DFT results

HSE06 run on 4H-SiC in P63mc, Si on C's site next to vanadium (V, which isn't a vacancy) on Si's site, 4H polytype, charge 0, spin 1/2, on the quasi-cubic site of C and the quasi-cubic site of Si, about C1 symmetry, nucleus: Si with 3 Si at 2.18 to 2.19 Å and 1 V at 2.28 Å, part of the defect, 2.28 Å from the atom with the most spin (remark: the isotropic part lacks core polarization) finished: isotropic hyperfine constant a(²⁹Si) = 48.5 MHz, axial component b of the ²⁹Si hyperfine tensor (A∥ = a + 2b) = 1.07 MHz
DD-PBE0 on HSE06 geometries run on diamond cubic elemental silicon, complex formed by Se on a lattice site and Zn on a lattice site, charge +1, spin 1/2, about Cs symmetry, nucleus: Si with 3 Si at 2.32 to 2.35 Å and 1 Zn at 2.40 Å, with the most spin, mean of 2 alike (remark: probably depends on the cell's size; the isotropic part lacks core polarization) finished: isotropic hyperfine constant a(²⁹Si) = -37.8 MHz, axial component b of the ²⁹Si hyperfine tensor (A∥ = a + 2b) = -16.5 MHz